{"formula": "Zn-doped Σ7 (321)[-111] symmetric tilt grain boundary in fcc Rh", "case": "area per solute atom of 0.81 nm²", "xc": "RPBE", "remark": "only its sign in r2SCAN was checked against measurements", "Rice-Wang ΔW_sep per solute, most favorable free-surface site on either side of the fracture (< 0 embrittling) [eV]": -0.78}